Computed values

## wurtzite silicon carbide, under biaxial strain of +1.5% in the (101̄0) plane, other dimensions fixed
DFT-PBEsol results
static dielectric constant κ: 11
experimental value: unstrained SiC (3C and 6H): static permittivity 9.7

## TaNbVN3 (space group P-6m2), P-6m2 order with 14% unlike pairs
PET-OMat-S (machine-learned potential) results
bulk modulus B: 320 GPa

## barium lead tin oxide Ba₂PbSnO₆ (space group P4/mmm, #123)
DFT-PBEsol results
remark: doubtful
density of electronic states g(E) within roughly 0.2 eV on either side of the Fermi level: 0.047 states/eV per atom

## intermetallic Fe₆CoPt (space group Amm2, #38)
DFT-PBEsol results
density of electronic states g(E) within roughly 0.2 eV on either side of the Fermi level: 0.636 states/eV per atom
spin polarization around the Fermi energy: -43.53 %
maximum spin magnetic moment on a single atom: 2.703 μ_B

## TaWAl6 (space group P-6m2)
optB88-vdW results
density of electronic states g(E) within roughly 0.2 eV on either side of the Fermi level: 0.606 states/eV per atom

## ordered Sn₀.₅Ge₀.₅OSe (space group Cmmm, #65)
DFT-PBE results
density of electronic states g(E) within roughly 0.2 eV on either side of the Fermi level: 0.432 states/eV per atom

## potassium molybdenum sulfide KMoS₂ (space group P1̄, #2), +1% uniaxial deformation along [100]
SevenNet-l3i5 (machine-learned potential) results
remark: doubtful
E(ε) − E(0): 0.473 meV per atom
uniaxial tensile stress (negative in compression): 0.773 GPa

## Au3AgSn4 (space group R3)
PET-OMAD-S (machine-learned potential) results
formation energy per atom: -0.1 eV atom⁻¹